{"compound": "a-InGaZnO₄ cooled at a rate of 3 × 10¹² K/s", "system": "Zn atom (neighbours O at 1.90, 1.93 and 2.04 Å; H at 1.71 Å; nearest metal Zn at 2.79 Å; 1.71 Å from the defect) at interstitial H (charge 0; as H on metal; nearest metals Zn at 1.7 Å, Zn at 1.7 Å, Ga at 2.8 Å, In at 3.1 Å and In at 3.2 Å)", "method": "DFT-r2SCAN", "remark": "a learned potential made the glass; the structure isn't a minimum in HSE06; this form is never the stable one in HSE06", "integrated s spin density within the atom's PAW sphere [electrons]": 0.001, "p-orbital spin population in the atom's PAW sphere [electrons]": 0.021, "d component of the site-projected spin magnetisation (PAW sphere) [electrons]": 0.039}